Within DFT-r2SCAN, the (-8 5 3 1)/(1 3 -4 -11) asymmetric grain boundary (80°) in hcp Ru is found to have an excess volume per area of 0.24 Å and a shortest Ru-Ru distance of 2.39 Å.